Crystal; Symmetry; Case; Theory; Remark; Result
Al12Sb3PAs8; Cm, no. 8; biaxial ε_∥ = +1.5%, (001) plane; PET-OMAD-S (machine-learned potential); -; "elastic strain energy 3.726 meV/atom; ⟨σ_∥⟩ (tension positive) 1.625 GPa"
HfGe3O8; Pmmm, no. 47; -; PBE; -; "density 6.854 g/cc; average nearest-neighbor distance 1.931 Å; a-axis length 2.993 Å; cell parameter along the b axis 6.484 Å; unit cell dimension c 6.546 Å; average Hf-site bond length (6 nearest neighbors) 2.040 Å"
tin dioxide (SnO2); -; freestanding sheet; HSE06@PBE; -; calculated bandgap energy 4.39 eV
TiZrBa2O6; P4/mmm, no. 123; biaxial ε_∥ = -1%, (100) plane; rigid-ion Morse (force field); -; atomic volume 13.6 Å3/atom
Sc4ZnMgO8; F-43m, no. 216; -; WC; -; calculated E_g^dir 3.510 eV
ReSeTe; -; freestanding sheet; SevenNet-l3i5 (machine-learned potential); without LO-TO splitting; highest-frequency Γ mode without LO–TO splitting 261 cm^-1
Bi2Br3I3; -; freestanding sheet, +4.8% in-plane uniaxial strain perpendicular to the shortest lattice vector, other dimensions fixed; PW91; doubtful; electron affinity χ 4.29 eV
AlRuCo; F-43m, no. 216; -; PBEsol; -; net spin moment 0.70 μ_B/atom
InAg; Pm, no. 6; biaxial ε_∥ = +1.6%, (001) plane; revTPSS; -; calculated bandgap energy 0.00 eV
Pb3Si5; P3m1; -; r²SCAN; -; density of states N(E) averaged over approximately E_F ± 0.2 eV 0.234 states/eV per atom
Zn2AuPd4Zr; R-3m, no. 166; pressurized to 2.5 GPa; PBE; -; relative volume change -1.725 %
RbMg4ScAs4; P2/m; -; PBEsol; -; calculated bandgap energy 0.38 eV